## beta-gallia, complex formed by a zinc substitutional on gallium and interstitial hydrogen, in its lowest form at each charge
HSE06 results
remark: not checked against measurements
transition level ε(0/+1) measured from the VBM: 0.67 eV
pressure coefficient of the (+1/0) transition level relative to the valence band maximum: -11 meV/GPa
pressure coefficient of the (+1/0) transition level relative to the conduction band, as depth below the CBM: 57 meV/GPa

## trigonal yttrium oxide fluoride, rhenium substitutional on yttrium
r²SCAN with HSE06 band edges results
remark: spin-orbit coupling matters here, and is left out; less sure for a partly filled d or f shell; a charge may not be stable; an unsure finite-size correction; the carriers may be the host's own; the host's gap may be too narrow
transition level ε(−4/−3) measured from the VBM: 6.35 eV
transition level ε(−4/−3) measured down from the CBM: 0.29 eV